Calculations on the As–As complex (As_{Si}–As_{Si}) in low quartz (SiO₂) (charge +1, spin 1/2, about C1 symmetry, nucleus: As with 4 O at 1.71 to 2.00 Å, part of the defect and with the most spin) with DD-PBE0 on HSE06 geometries (remark: this charge is never the stable one; the isotropic part lacks core polarization) yield a Fermi contact hyperfine constant of ⁷⁵As of 4479 MHz and a b(⁷⁵As) (anisotropic hf term, A∥ = a + 2b) of 102 MHz.

Calculations on the gas-phase dissociative ionization e⁻ + GeH3Me → GeH3 + CH3⁺ + 2 e⁻ with B2GP-PLYP-D3(BJ)//ωB97X-D3(BJ) (remark: not checked against measurements) yield a thermochemical threshold at 0 K of 13.06 eV.

With r²SCAN, we obtain for cubic CaF₂ in #225 (CaF2 prototype, tensile axis ∥ [111], all other σ_ij = 0) a true axial stress σ_t under 1% tensile strain of 0.90 GPa, a true axial stress σ_t under 2.5% tensile strain of 2.15 GPa, a true axial stress σ_t under 5% tensile strain of 3.92 GPa, a true axial stress σ_t under 7.5% tensile strain of 5.20 GPa and a true axial stress σ_t under 10% tensile strain of 6.12 GPa.

Calculations on a substitutional Al impurity at the Ga site (Al_{Ga}) in zinc-blende GaAs in #216 (uncharged defects, concentration 1×10^20 cm^-3) with PBEsol (partly with r²SCAN force constants) + T-matrix and Boltzmann transport (remark: the same calculation in r2SCAN missed its lab check) yield an average rate of phonon scattering by defects at 0.5 THz from bond-stiffness changes alone of 0.00026 ns⁻¹, an average rate of phonon scattering by defects at 1 THz from bond-stiffness changes alone of 0.0071 ns⁻¹, an average rate of phonon scattering by defects at 1.5 THz from bond-stiffness changes alone of 0.081 ns⁻¹, an average rate of phonon scattering by defects at 2 THz from bond-stiffness changes alone of 1.0 ns⁻¹, an average rate of phonon scattering by defects at 3 THz from bond-stiffness changes alone of 0.97 ns⁻¹ and an average rate of phonon scattering by defects at 4 THz from bond-stiffness changes alone of 0.072 ns⁻¹.

Calculations on Na on Al's site in wurtzite AlN in P63mc (charge -2, no free-carrier scattering, averaged over directions) with r²SCAN + T-matrix and Boltzmann transport (remark: this method missed its lab check on dopants that give free carriers; the defect's scattering is probably a little low) yield a threshold defect concentration (10% decrease in lattice thermal conductivity κ_lat, 300 K) of 7.1e+18 cm^-3 and a threshold defect concentration (50% decrease in lattice thermal conductivity κ_lat, 300 K) of 1.1e+20 cm^-3.

With BEEF-vdW on rev-vdW-DF2 geometries, we obtain for an ordered monolayer of the thiol C8H18S (R-SH → RS* + H*, R = octyl, H* on a surface anion) on bare rutile SnO2(110) (2-molecule cell, 4.66 molecules/nm²) (remark: this kind of calculation missed its lab check; sensitive to the slab's thickness; such changes were mostly too negative; the slab's gap closes, so charge may pass between its sides) a work function shift relative to the uncoated surface, from the vacuum potential step in the absence of band bending of -2.48 eV.

Calculations on interstitial O in InGaZnO4 in P2/m (with its cations ordered, net spin 0 μB at charge +2 and 1 μB at charge +1) with r²SCAN (remark: one charge would lose its carrier to a band; one vibration describes it poorly; from an extrapolated curve; such barriers missed their lab check, and real ones can be far lower) yield a ΔE_b for hole capture, q = +1 (classical, from potential energy curves along the configuration coordinate) of 1.11 eV.

With r²SCAN+rVV10, we obtain for antipolar orthorhombic (Pbca) HfO2 with Ca on 3.12% of the cation sites and compensating vacancies on 1.56% of the O sites (clamped to the polar phase's (111) plane at +2% biaxial strain, in its own lowest orientation, one quasi-random Hf31CaO63 cell) (remark: not checked against measurements) a minimum pseudocubic lattice parameter of 5.056 Å, a length of the middle pseudocubic axis of 5.102 Å and a largest pseudocubic lattice parameter of 5.276 Å.